DFT results

GGA-PBEsol gives the BaCaZnBi2(100) surface (space group Cmc21) (d_slab = 9.5 Å) a conduction band minimum below the vacuum level of 3.16 eV.
MEAM (force field) gives VCo8 (space group I4/mmm) a minimum optical phonon frequency ω_min at the Γ point (imaginary modes negative) of 138.9 cm⁻¹.
GGA-PBEsol gives Cs2CuAuI6 (space group I4/mmm) a bulk modulus K of 14 GPa.
optB88-vdW gives Nb9Pd25Ge2 (space group C2) (far configuration) (remark: doubtful: it includes the strain energy of another functional's geometry) a pair binding energy (negative = bound) of 0.876 eV.
r²SCAN gives a neutral Pb-on-Zn antisite in La5ZnPb3 (space group P63/mcm) (36-atom cell) an electronic density of states near the Fermi level (within about 0.4 eV) of 0.967 states/eV per atom.
GGA-PBEsol gives a neutral Ir vacancy (site 3 of 5) in Nb5Ir7 (space group Pmm2) (24-atom cell, Ir-rich) a formation energy of 2.72 eV.
r²SCAN predicts that Sr2Pt4Zn3Al (space group P-4m2) has an electronic density of states near the Fermi level (within about 0.4 eV) of 0.316 states/eV per atom.
r²SCAN gives the InAl2BAs4(11-20) surface (space group R3m) (d_slab = 5.9 Å) a conduction band minimum below the vacuum level of 4.55 eV.
PET-MAD-S 1.6 (machine-learned potential) predicts that the MgLa3Al2(110) surface (space group P4/mmm) (d_slab = 10.6 Å) has an E_surf of 0.85 J m⁻².
GGA-PBEsol predicts that GeSi12C3 (space group P1) (remark: doubtful: it relaxed to a cell whose proportions differ from the given one's by over 8%) has an electronic density of states near the Fermi level (within about 0.4 eV) of 0.147 states/eV per atom.
rev-vdW-DF2 predicts that Al substituting for In (next to 4 N) in In4N3As (space group Cm) (1 in 16) has an electronic density of states near the Fermi level (within about 0.4 eV) of 0.096 states/eV per atom.
r²SCAN predicts that the (10-11) surface of Ag4In (space group R-3m) (10.3 Å film) (remark: doubtful) has an electronic density of states near the Fermi level (within about 0.2 eV) of 0.274 states/eV per atom.
r²SCAN+rVV10 gives a neutral missing Co atom (VCo) in Cr3Co (space group Pm-3n) (32 atoms/cell) an electronic density of states near the Fermi level (within about 0.4 eV) of 0.952 states/eV per atom, a near-E_F spin polarization of 3.35 %, a total spin moment per cell of 17.19 Bohr magnetons and a largest atomic spin magnetic moment of 1.427 Bohr magnetons.
GGA-PBEsol gives Li2PbF6 (space group P-31m) a Voigt–Reuss–Hill shear modulus of 32.38 GPa, a Young's modulus (Voigt–Reuss–Hill average) of 81.52 GPa, an elastic tensor component C11 of 90.26 GPa, an elastic tensor component C12 of 30.95 GPa and an elastic tensor component C13 of 42.27 GPa.
GGA-PBEsol gives the (001) surface of Sc2Ti2Sn2N (space group I4/mmm) (14.7 Å film) an E_surf of 0.77 J m⁻².
r²SCAN gives the (100) surface of MgMnP (space group P4/nmm) (9.3 Å film) an electronic density of states near the Fermi level (within about 0.2 eV) of 0.282 states/eV per atom, a near-E_F spin polarization of 6.50 % and a largest atomic spin magnetic moment of 3.668 Bohr magnetons.
PET-OMAD-S (machine-learned potential) predicts that the RhPt8Al2(001) surface (space group C2/m) (d_slab = 11.8 Å) has an E_surf of 1.95 J m⁻².
GGA-PBEsol predicts that the Ca2LaAg2Ge2(11-20) surface (space group R-3m) (d_slab = 6.8 Å) has an E_surf of 0.98 J m⁻².
HSE06 gives In2TaNbO8 (space group P2) a volume of 12.1 Å3/atom.
r²SCAN gives K2BaCd2Te4 (space group P-1) a calculated maximum gap around the Fermi energy of 1.693 eV and a calculated highest occupied to lowest unoccupied eigenvalue gap of 1.693 eV.
BEEF-vdW predicts that Sc on a lattice site (Sc_V) in V (space group Im-3m) (site fraction 1/32) has an electronic density of states near the Fermi level (within about 0.4 eV) of 1.679 states/eV per atom.
HSE06 gives the YCuSe2(11-20) surface (space group P3m1) (d_slab = 6.1 Å) a calculated minimum vertical band gap of 2.262 eV.
r²SCAN gives a Co dopant on a Te site (CoTe) (site 2 of 5) in Ga7Te10 (space group R32) (site fraction 1/20) a unit-cell parameter a of 14.70 Å, a length of lattice vector c of 17.89 Å, an average distance from the impurity site to the 2 nearest atoms of 2.311 Å and a ΔV_atom/V_atom of 0.658 %.
HSE06 gives YSc2GaN4 (space group R3m) a calculated maximum gap around the Fermi energy of 1.272 eV and a calculated highest occupied to lowest unoccupied eigenvalue gap of 1.272 eV.
PET-OMat-S (machine-learned potential) gives Ti12AlCd3P2 (space group P-6) a shear sound speed (polycrystalline) of 2.654 km/s and a Debye characteristic temperature from elastic data of 343.3 K.
BLYP gives Mg3BN3 (space group P4/mmm) (remark: doubtful) a direction-averaged optical dielectric constant of 4.889 and an orientationally averaged refractive index in the long-wavelength limit of 2.211.
MS-PBEl predicts that a neutral missing Se atom (VSe) (site 1 of 2) in NbWS3Se (space group P3m1) (48-atom cell, μ_i = μ_i(pure element)) (remark: doubtful: it includes the strain energy of another functional's geometry) has a formation energy of 2.93 eV.
Experimentally, bulk Mg2SiO4 (forsterite, Pnma) has a band gap of 8.4 eV (single crystal). HSE06 predicts that the (010) surface of Mg2SiO4 (space group Fddd) (11.6 Å film) has a calculated minimum vertical band gap of 5.452 eV.
r²SCAN+rVV10 predicts that a freestanding sheet of TiSn3S3Se5 (space group Pm) (1L nanosheet) (remark: doubtful) has an E_vac − E_VBM of 6.36 eV.
r²SCAN+SOC gives a Pb dopant on a Sn site (PbSn) in Ta6CoSn2 (space group P31m) (site fraction 1/6) an electronic density of states near the Fermi level (within about 0.4 eV) of 0.581 states/eV per atom.
HSE12s predicts that a (010) film of RhCu5 (about 7 Å thick, with Pt for the outermost Cu) has an electronic density of states near the Fermi level (within about 0.2 eV) of 0.521 states/eV per atom.
GGA-PBEsol predicts that ScAlV2O8 (space group I-4m2) has a m_h* (harmonic average over directions) of 2.417 mₑ.